Task: estimate the rMS-RPBEl result for a neutral Sn monovacancy in SnGa<sub>2</sub>In [P4/nmm, tetragonal] (32-atom cell, chemical potentials of the pure elements) (remark: doubtful: it includes the strain energy of another functional's geometry).
Answer: defect formation enthalpy ΔH<sub>f</sub> 0.21 eV

Q: What does vdW-DF3-opt1 give for a neutral Cu monovacancy (6-fold site) in SnCu<sub>5</sub> [F-43m, cubic] (24-atom supercell, Cu-rich conditions) (remark: doubtful: it includes the strain energy of another functional's geometry)?
A: The defect formation enthalpy ΔH<sub>f</sub> is 0.73 eV.

Q: What does r²SCAN+rVV10 give for MoCu<sub>2</sub>Se<sub>4</sub> [I-42m, tetragonal]?
A: The theoretical largest spacing between adjacent energy levels near the Fermi level is 0.997 eV and the theoretical E<sub>LUMO</sub> − E<sub>HOMO</sub> is 0.997 eV.

Q: What does HSEsol give for vanadium incorporated on the Ta sublattice (site 3 of 4) in NbTa<sub>4</sub>N<sub>5</sub> [Cm, monoclinic] (substitution level 1/12)?
A: The density of states within about 0.4 eV of the Fermi energy is 0.031 states/eV per atom.

Task: estimate the r²SCAN+rVV10 result for a neutral Se monovacancy in MoNbS<sub>2</sub>Se<sub>2</sub> [P-6m2, hexagonal] (cell size N<sub>atoms</sub> = 24) (remark: doubtful: the cells may differ in a second way, such as a distortion that only some of them made, so their differences needn't come from the stated change).
Answer: density of states within about 0.4 eV of the Fermi energy 0.456 states/eV per atom

Task: estimate the r2SCAN result for the (110) surface of Sc4Zr5 [I4/mmm] (6.7 Å film).
Answer: surface energy 1.23 J/m²

Task: estimate the r2SCAN result for TaCrAlC [P-6m2].
Answer: density of states within about 0.4 eV of the Fermi energy 0.419 states/eV per atom, DOS spin polarization near E<sub>F</sub> 20.09 % and maximum atom-resolved spin moment 1.958 Bohr magnetons

Q: What does HSE06 give for a (11-20)-oriented surface of HgCdSSe [P3m1, trigonal] (film 8.5 angstroms in thickness)?
A: The E<sub>vac</sub> − E<sub>CBM</sub> is 4.24 eV.

Q: What does PBEsol give for a (100)-oriented surface of Ga<sub>5</sub>Co<sub>2</sub>Sr [Immm, orthorhombic] (film 5.9 angstroms in thickness)?
A: The surface energy is 1.26 J/m².

Q: What does PBEsol give for a (110)-oriented surface of Mn<sub>3</sub>MoTi<sub>2</sub> [P4/mmm, tetragonal] (film 4.2 angstroms in thickness)?
A: The work function Φ is 4.44 eV.

Task: estimate the PBEsol+DMFT result for V6TeSe [Pm-3].
Answer: largest paramagnetic-state d-shell local moment at long times 0.151 Bohr magnetons, maximum short-time (τ = 0) d-shell moment 1.885 Bohr magnetons and quasiparticle mass enhancement 1.267

Q: What does PBEsol give for CrKSeTe [R3m, rhombohedral]?
A: The maximum atom-resolved spin moment is 3.033 Bohr magnetons.

Q: What does HSE06+D3 give for an ultrathin sheet of C<sub>3</sub>NH<sub>5</sub>Br [P-1, triclinic] (2 monolayers) (remark: doubtful)?
A: The electron effective mass is 2.15 mₑ.

Q: What does LDA give for the (010) surface of CrAs2 [Cmc21] (5.7 Å film)?
A: The net spin moment is 0.71 μB/atom.

Task: estimate the HSE06 result for TlCu3S2 [C2/m].
Answer: theoretical band gap E<sub>g</sub> 1.16 eV

Q: What does PBEsol give for a (100)-oriented surface of Au<sub>2</sub>RhSc [I-4m2, tetragonal] (film 6.1 angstroms in thickness)?
A: The density of states within about 0.2 eV of the Fermi energy is 0.578 states/eV per atom.

Q: What does r2SCAN give for a (110)-oriented surface of BiSnIn [F-43m, cubic] (film 10.3 angstroms in thickness)?
A: The work function Φ is 4.13 eV.

Task: estimate the SevenNet-0 (machine-learned potential) result for MoZr<sub>2</sub>B<sub>6</sub> [P6/mmm, hexagonal].
Answer: Voigt–Reuss–Hill shear modulus 97.65 GPa, aggregate Young's modulus Y (VRH) 259.3 GPa, single-crystal elastic constant C11 419.6 GPa, single-crystal elastic constant C12 194.5 GPa, single-crystal elastic constant C13 188.2 GPa and single-crystal elastic constant C33 308.1 GPa

Task: estimate the r²SCAN+D3(BJ) result for a sheet of TaS5 [P21/m] (1 layer).
Answer: cleaving energy 0.32 J/m²

Q: What does optPBE-vdW give for a neutral Ge-on-Mo antisite (next to 10 Si) in W2Mo2GeSi7 [P4mm] (48-atom cell, from the pure elements) (remark: doubtful: it includes the strain energy of another functional's geometry)?
A: The defect formation enthalpy ΔH<sub>f</sub> is 5.93 eV.

Task: estimate the PBEsol result for a neutral Ni monovacancy in Ni<sub>4</sub>PtMo [F-43m, cubic] (24-atom cell, chemical potentials of the pure elements).
Answer: defect formation enthalpy ΔH<sub>f</sub> 1.00 eV

Task: estimate the HSE06 result for a neutral Fe-on-Ta antisite in Ba<sub>2</sub>FeTaO<sub>6</sub> (barium iron tantalate) [Fm-3m, cubic] (40-atom cell, chemical potentials of the pure elements) (remark: not the ground state; doubtful: it includes the strain energy of another functional's geometry).
Answer: defect formation enthalpy ΔH<sub>f</sub> 8.42 eV

Q: What does LDA give for a (110)-oriented surface of AlZnCuPd [P4mm, tetragonal] (film 12.9 angstroms in thickness) (remark: doubtful)?
A: The density of states within about 0.2 eV of the Fermi energy is 0.306 states/eV per atom.

Task: estimate the HSE03 result for a (100)-oriented surface of Cu<sub>2</sub>AgPt [I4/mmm, tetragonal] (film 8.0 angstroms in thickness).
Answer: work function Φ 4.70 eV